Calculated properties

Formula & Symmetry & Case & Functional & Mean atomic volume [Å3/atom] \\
\hline
Sc₂S₃ & #70 & non-spin-polarized & r2SCAN & 21.4 \\
RuMoBr₆ & #25 & - & r2SCAN+U+rVV10 & 28.0 \\